According to HSE06 on r²SCAN geometries, an O atom (neighbours Zn at 1.90 Å (which has 4 O), Zn at 2.06 Å (4 O), In at 2.15 Å (3 O), In at 2.42 Å (6 O); 2.44 Å from the defect) at an O vacancy with one H 3.5 Å away (charge -1; as H on metal; the missing O was bonded to 1 In and 3 Zn; the metals nearest to the vacant site are In at 1.6 Å, Zn at 1.9 Å, Zn at 2.6 Å, Zn at 2.6 Å and Zn at 3.0 Å) in amorphous indium zinc oxide with an atomic In:Zn ratio of 1:5 (remark: such values missed their lab check; a learned potential made the glass; metals trap two of the electrons, and in HSE06 such forms are almost never as stable as charge +1; includes a lasting rearrangement of the glass) has a quadrupole coupling C_Q of ¹⁷O of 2.44 MHz and a field-gradient asymmetry η of 0.53. At the r2SCAN level, polar orthorhombic (Pca21) ZrO₂ with Ba on 3.12% of the cation sites and Nb on 6.25% of the cation sites (fully relaxed, one Zr₂₉Nb₂BaO₆₄ SQS, lowest unconstrained polarization switching pathway found for 32 f.u.) (remark: not checked against measurements) shows a switching barrier of 24.6 meV per formula unit. At the r2SCAN level, substitutional chromium on the zirconium site in monoclinic ZrO₂ (charge state +2) (remark: such values missed their lab check, which had only other elements; metastable, as the same atoms form a lower defect; the ground state's spin is unsure) shows an initial-state Zr 3d binding-energy shift from the perfect crystal (one atom 4.2 Å from the defect's centre) of 0.27 eV. According to ωB97M-V/SMD//B3LYP-D4, the reaction of the F⁻ anion with AlCl₂(H₂O)–OAl(OH)₂(H₂O) (model compound for Al₂O₃) that cleaves the Al–O linkage in water (3 additional explicit water molecules, 1 M etchant, pathway in which the metal first binds the incoming group) (remark: this method missed its lab check; the change with temperature is unreliable; the metal has fewer neighbors than in many solids, so may react far more easily than its film; the metal may hold too few waters; ωB97M-V's barriers on metals are below measured ones; forms with a further bridge, which can be much lower, were left out) has a Gibbs energy barrier at 80 °C (largest rise from the reactants or any minimum reached first) of 49.4 kJ/mol and a log10 of the Eyring rate per bond in s⁻¹ (80 °C, 1 mol/L of etchant) of 5.6. According to HSE06 ΔSCF on r²SCAN+rVV10 geometries, an I atom (in H2ISi; bonded to Si, and to Ga of the surface) of reacted SiH2I2 (split into H2ISi (on Ga and N) and I (on Ga)) on clean (101̄0)-oriented GaN surface (coverage = 1.01/nm2) (remark: not checked against measurements; other products may be lower) has a core-level I 3d5/2 binding-energy shift (relative to I bonded to Si in gaseous SiH2I2) of -1.14 eV. According to DD-PBE0 on HSE06 geometries, substitutional cobalt on the gallium site in zinc-blende GaAs (F4̄3m, no. 216) (charge -1, spin 3/2, about Td symmetry, nucleus: Ga with 4 As at 2.45 to 2.46 Å, 8.01 Å from the atom with the most spin, mean of 12 alike) has a net spin on the atom (in its Voronoi cell) of 0.003 electrons. According to HSE06 ΔSCF on r²SCAN+rVV10 geometries, an F atom (in C5HF6O2; bonded to C; one of 6 alike) of reacted hexafluoroacetylacetone (enol) (split into C5HF6O2 (on Si) and H (on O)) on dried a-SiO₂ with strained, exposed Si atoms and 1.4 free OH groups per nm² (coverage = 0.69/nm2) (remark: not checked against measurements; one small patch, and a learned potential made the glass; the surface is metastable, as it has a lower form; other products may be lower) has a core-level F 1s binding-energy shift (relative to F bonded to C in gaseous Hhfac, a mean over 6 such atoms) of -0.65 eV. At the PBEsol on r²SCAN geometries level, substitutional tantalum on the palladium site in Pd₂Si (P6̄2m, no. 189) (lowest-energy inequivalent site, rich limits bounded by the elemental phases or spontaneous vacancy formation, competing compounds not considered) (remark: not checked against measurements) shows a solution energy (Pd-rich, Ta from bulk Ta) of 1.23 eV and a solution energy (Si-rich, Ta from bulk Ta) of 0.08 eV.